Li$_{2}$PbO$_{3}$ [C2/c] was studied in r²SCAN (remark: the crystal is unstable), where its decomposition energy per O$_{2}$ released equals 1.46 eV per molecule. MgNiGe [F-43m] was studied in r²SCAN, where its enthalpy of formation equals -0.22 eV per atom. Within GGA-PBE, CsMg$_{4}$Bi$_{3}$ [P4/mmm] is found to have a volume per atom of 34.7 Å^3/atom. Cu3AsSe4 [I-42m] was studied in r²SCAN, where its volume per atom equals 21.4 Å^3/atom.